We ran HSE06 on monoclinic Hg3Zn3Se3STe2 (space group Cm) (remark: doubtful: it includes the strain energy of another functional's geometry) and found that its mixing enthalpy with respect to Cm Hg3Zn3Se4Te2 and Cm Hg3Zn3S4Te2 is -3.300 meV/atom.